First-principles data

We ran DFT-PBEsol on a free-standing 2D crystal of AlOCl and found that its mean distance to the nearest neighbour is 2.012 Å, its height between the outermost atoms is 5.000 Å, its lattice constant a is 3.139 Å, its lattice constant b is 3.638 Å and its mean distance from the Al site to its 2 nearest neighbours is 1.870 Å.